Calculated properties

1. orthorhombic ordered Ta0.4Nb0.6N (Amm2, No. 38): GGA-PBE E_form -1.17 eV per atom
2. monoclinic ordered WS1.25Te0.75 (Cm, No. 8): r2SCAN+D3(BJ) (remark: doubtful: it includes the strain energy of another functional's geometry) E_form -0.62 eV per atom
3. rutile TiO2 (P42/mnm): GGA-PBEsol E_form -3.14 eV per atom [measured: formation enthalpy -945 kJ/mol (rutile, 298.15 K)]
4. rhombohedral Zn2Hg6SeSTe6 (R3m, No. 160): MACE-MPA-0 (machine-learned potential) E_form -0.26 eV per atom
5. triclinic Cu2ZnSnSe2S2 (P1, No. 1): rev-vdW-DF2 E_form -0.44 eV per atom
6. trigonal Sc2InGaO6 (P-3m1, No. 164): MACE-MPA-0+D3(BJ) (machine-learned potential) E_form -2.70 eV per atom
7. ScNb3Re2 (Imm2): RPBE (remark: doubtful: it includes the strain energy of another functional's geometry) E_form -0.15 eV per atom
8. monoclinic Al2AsN (Cm, No. 8): GGA-PBEsol E_form -0.61 eV per atom